Task: estimate the PET-MAD-S 1.6 (machine-learned potential) result for monoclinic Sn2Zn3MgSO7 in Cm, monoclinic (middle pair).
Answer: interaction energy of the pair (negative for attraction) -0.851 eV

Task: estimate the PBEsol result for a neutral carbon-on-nitrogen antisite (site 3 of 3) in monoclinic Zr2Hf4CN5 in C2/m, monoclinic (36-atom cell, from the pure elements).
Answer: formation energy 1.55 eV